First-principles data

compound; case; theory; result
reactant complex of the gas-phase reaction Al(CH3CH(CH3)O)(CH3)2 + Si(OOH)(OSiH3)3 → Al(OOSi(OSiH3)3)(CH3)2 + CH3CH(CH3)OH; "singlet; second reactant: a molecular model of a hydroperoxide; surface modeled: silica"; ωB97X-D3(BJ); "entropy minus the summed entropies of the isolated reactants, all at 1 bar and 298 K -255.8 J/(mol K); additional inter-reactant Al–O bond distance 1.99 Å; Mayer bond order (MBO) of the additional Al–O bond linking the reactants 0.46; total Hirshfeld charge of the reactant 1 fragment -0.08 e"
reactant complex (RC) for the ligand-exchange reaction MoOF4 + AlH(CH3)2 → MoH(O)F3 + Al(CH3)2F in the gas phase; multiplicity = 1; ωB97X-D3(BJ) (ωB97X-V for some structures); entropy minus the summed entropies of the isolated reactants, all at 1 bar and 298 K -169.7 J/(mol K)
product complex of the gas-phase ligand exchange Nb((CH3)3CN)(N(CH3)2)3 + Al(CH3)3 → Nb((CH3)3CN)(N(CH3)2)2(CH3) + Al(N(CH3)2)(CH3)2; multiplicity = 1; ωB97X-D3(BJ); "entropy minus the summed entropies of the isolated reactants, all at 1 bar and 298 K -230.3 J/(mol K); additional inter-reactant N–Al bond distance 1.93 Å; Mayer bond order (MBO) of the additional N–Al bond linking the reactants 0.58; total Hirshfeld charge of the reactant 1 fragment 0.29 e"
an intermediate of the gas-phase ligand exchange MoO2F2 + AlH3 → MoH(O)2F + AlH2F; singlet, whose only reacting bonds are the old Mo-F and the new Mo-H, off the path; ωB97X-D3(BJ); "entropy minus the summed entropies of the isolated reactants, all at 1 bar and 298 K -150.6 J/(mol K); additional inter-reactant Mo–Al bond distance 2.69 Å; Mayer bond order (MBO) of the additional Mo–Al bond linking the reactants 0.13; O–Al bond length for the shorter additional bond between the two reactants 1.89 Å; bond order (Mayer) of the shorter extra oxygen–aluminum bond joining the two reactants 0.64; oxygen–aluminum interatomic distance (longer additional reactant–reactant bond) 1.98 Å"
reactant complex of the gas-phase oxidative addition Ir(C2H4)Cp + SiH2Cl2 → Ir(SiH2Cl)(C2H4)CpCl; multiplicity = 1; ωB97X-D3(BJ); "entropy minus the summed entropies of the isolated reactants, all at 1 bar and 298 K -176.5 J/(mol K); total Hirshfeld charge of the reactant 1 fragment -0.15 e"
encounter complex of MoOF4 and Si(NH2)4 on the gas-phase pathway to Mo(NHSi(NH2)3)(OH)F4; "singlet; second reactant: a molecular model of an amino group; surface modeled: silicon nitride"; ωB97X-D3(BJ); "entropy minus the summed entropies of the isolated reactants, all at 1 bar and 298 K -160.5 J/(mol K); total Hirshfeld charge of the reactant 1 fragment -0.24 e"
intermediate of the gas-phase ligand exchange Ir(acac)(CO)2 + SiH2Cl2 → IrCl(CO)2 + SiH2ClOC(CH3)(CHC(CH3)(O)); "singlet, with both the old and the new bonds; acac: acetylacetonate"; ωB97X-D3(BJ); "entropy minus the summed entropies of the isolated reactants, all at 1 bar and 298 K -158.0 J/(mol K); total Hirshfeld charge of the reactant 1 fragment 0.11 e"
complex between the products WF5 and HF of the gas-phase WF6 + H abstraction reaction; spin doublet; ωB97X-D3(BJ); "entropy minus the summed entropies of the isolated reactants, all at 1 bar and 298 K -52.8 J/(mol K); total Hirshfeld charge of the reactant 1 fragment -0.26 e; net spin population (α − β) on the first reactant moiety 1.00"
the reactant complex of the gas-phase silylation MoCl4 + SiH2Cl2 → Mo(SiHCl2)Cl3 + HCl; triplet; ωB97X-D3(BJ); "entropy minus the summed entropies of the isolated reactants, all at 1 bar and 298 K -149.1 J/(mol K); additional inter-reactant Mo–Cl bond distance 2.71 Å; Mayer bond order (MBO) of the additional Mo–Cl bond linking the reactants 0.34; total Hirshfeld charge of the reactant 1 fragment -0.12 e; net spin population (α − β) on the first reactant moiety 1.97"
MoH(O)2Br···AlH2Br product complex formed by gas-phase ligand exchange between MoO2Br2 and AlH3; multiplicity = 1; ωB97X-D3(BJ); "entropy minus the summed entropies of the isolated reactants, all at 1 bar and 298 K -148.2 J/(mol K); additional inter-reactant O–Al bond distance 1.81 Å; Mayer bond order (MBO) of the additional O–Al bond linking the reactants 0.74; total Hirshfeld charge of the reactant 1 fragment 0.00 e"
reactant complex of the gas-phase oxidative addition Ru(cymene) + SiH2Cl2 → Ru(SiH2Cl)(cymene)Cl; "triplet; cymene: p-cymene"; ωB97X-D3(BJ) (ωB97X-V for some structures); entropy minus the summed entropies of the isolated reactants, all at 1 bar and 298 K -158.2 J/(mol K)
complex between the products WOF3 and HF of the gas-phase WOF4 + H abstraction reaction; spin doublet; ωB97X-D3(BJ); "entropy minus the summed entropies of the isolated reactants, all at 1 bar and 298 K -61.8 J/(mol K); total Hirshfeld charge of the reactant 1 fragment -0.25 e; net spin population (α − β) on the first reactant moiety 1.00"